Simulation summary

MgO$_2$Zn (Cm, no. 8), (001) in-plane biaxial strain of -3% / PBEsol / strain energy per atom 14.63 meV per atom / mean in-plane stress (negative in compression) -6.632 GPa
CN$_2$Ta$_2$W (Pm, no. 6), (010) in-plane biaxial strain of +1.2% / LDA / electronic DOS in a window of about ±0.2 eV centered on the Fermi energy 0.149 states/eV per atom
BiSb$_3$Se$_2$Te$_4$ (R3m, no. 160) / LDA / volume 29.7 Å3/atom
O$_6$SnSr$_2$Ti (Fm$\bar{3}$m, no. 225), -2.4% strain applied along the [110] axis / PET-OMat-S (machine-learned potential) / volume 12.9 Å3/atom
BaCeF$_2$O$_2$ (R3m, no. 160), (10$\bar{1}$0) in-plane biaxial strain of +1% / PBE (remark: doubtful) / harmonic average of the effective mass of holes over crystal directions 8.890 m_0
CLi$_4$O$_6$Ti (C2, no. 5), (001) in-plane biaxial strain of -3% / r2SCAN / strain energy per atom 7.716 meV per atom / mean in-plane stress (negative in compression) -4.198 GPa
WZ indium phosphide / PET-OMAD-S+D3(BJ) (machine-learned potential) / lowest optical phonon frequency at Γ (imaginary shown as negative) 50.31 cm-1
CdMg$_2$S$_4$Zn (Cm, no. 8) / PBEsol+SOC / computed E$_g$ 2.06 eV
Co$_7$Fe$_2$MnPt$_2$ (Pmm2, no. 25) / PBEsol (remark: doubtful: it includes the strain energy of another functional's geometry) / E$_{form}$ -0.01 eV/atom
MoS$_3$SeV (P3m1, no. 156), (0001) in-plane biaxial strain of -2.4% / WC / electronic DOS in a window of about ±0.2 eV centered on the Fermi energy 0.500 states/eV per atom / spin polarisation near the Fermi level -9.40 % / highest spin magnetic moment among all atomic sites 0.170 Bohr magnetons
AlGa$_5$Sb$_6$ (P3m1, no. 156), at p = 1.5 GPa / r2SCAN+rVV10 / average electron effective mass 0.05 m_0
Sb2RuAlO6 (C2/m) / PW91 / total magnetic moment per atom 0.06 Bohr magnetons per atom
C$_8$Ta$_7$Zr (P2/m, no. 10) / r2SCAN / lattice parameter a 5.504 Å / unit-cell edge length b 3.179 Å / lattice parameter c 10.54 Å / density ρ 13.30 g/cm³ / nearest-neighbor distance averaged over all atoms 2.234 Å / β (conventional cell) 100.0 deg
Ca$_3$S$_4$Zn (Pm$\bar{3}$m, no. 221) / SevenNet-0 (machine-learned potential) / longitudinal sound velocity v$_l$ (polycrystalline) 5.994 km s⁻¹ / polycrystalline shear wave velocity 3.274 km s⁻¹ / Debye temperature from elastic constants 388.4 K
Hg$_5$Se$_2$Te$_3$ (C2, no. 5), (001) in-plane biaxial strain of +1.5% / PBE / d$_{max}$ from Hg to its first coordination shell 2.901 Å / out-of-plane strain normal to (001) -1.784 %
Sb2Se2Te (R3m) / rev-vdW-DF2 (remark: doubtful: it includes the strain energy of another functional's geometry) / E$_{form}$ -0.23 eV/atom
Cl$_{12}$Cs$_4$HfSn (R$\bar{3}$m, no. 166), (10$\bar{1}$0) in-plane biaxial strain of +3% / LDA / computed direct band gap 2.370 eV
cubic Rb2KVF6 (Fm-3m, no. 225) / PBEsol / lattice parameter a 8.846 Å / density ρ 3.598 g/cm³ / nearest-neighbor distance averaged over all atoms 2.235 Å [experimental value: a = 8.855 Å (elpasolite, powder diffraction), density = 3.59 g/cm³ (elpasolite, powder)]
Cu2ZnZrS4 (I-42m) / PET-OMAD-S (machine-learned potential) (remark: without LO-TO splitting) / top zone-centre optical mode 372 cm-1
MoO$_6$W (P4/n, no. 85) / PBE0@PBE / computed E$_g$ 2.79 eV
Zn2ScAl3O8 (R-3m) / BLYP / harmonic average of the effective mass of holes over crystal directions 1.374 m_0
Ge$_2$InSbTe$_5$ (P3m1, no. 156) / r2SCAN+rVV10+SOC (remark: doubtful: it includes the strain energy of another functional's geometry) / E$_{form}$ -0.13 eV/atom
Pb2ZrRuO6 (P4/mmm) / AM05 / electronic DOS in a window of about ±0.2 eV centered on the Fermi energy 0.432 states/eV per atom / spin polarisation near the Fermi level 5.51 %
Al4Te2SeS (P3m1), on the lattice of Ga4Te2SeS / PBE+D3(BJ) / average electron effective mass 0.42 m_0